{"formula": "SiO₂ (amorphous, dried, strained and exposed Si, free OH: 1.4/nm²)", "case": "Si atom (in C6H16NSi; bonded to 2 H and N, and to O of the surface) of reacted SiH3(NiPr2) (split into C6H16NSi (on O) and H (on Si)), at a coverage of 0.69/nm²", "xc": "r2SCAN on r2SCAN+rVV10 geometries", "remark": "one small patch, and a learned potential made the glass; the surface is metastable, as it has a lower form; other products may be lower", "Q_Bader of Si (ground state) [e]": 2.91, "net Bader charge of the core-ionized silicon atom, core-hole charge included [e]": 2.53, "extra electrons in the adsorbate's Bader volumes with the core hole relative to the ground state (overestimate of charge transfer)": 0.22}